compound & space group & functional & result \\
\hline
NaUBr$_{5}$ & #15 & r2SCAN+U & mean Bader basin volume (Na) 10.9 Å³; mean Bader basin volume (U) 20.4 Å³; mean Bader basin volume (Br) 42.9 Å³ \\
Y$_{3}$Ir$_{2}$In$_{4}$ & #174 & r2SCAN & mean Bader basin volume (Y) 16.0 Å³; mean Bader basin volume (Ir) 27.8 Å³; mean Bader basin volume (In) 24.8 Å³ \\
Li3Cr2O5 & P-1 & r2SCAN+U & mean Bader basin volume (Li) 2.9 Å³; mean Bader basin volume (Cr) 7.1 Å³; mean Bader basin volume (O) 12.5 Å³ \\
CaZrAl$_{4}$ & #216 & r2SCAN & mean Bader basin volume (Ca) 13.1 Å³; mean Bader basin volume (Zr) 19.2 Å³; mean Bader basin volume (Al) 20.5 Å³ \\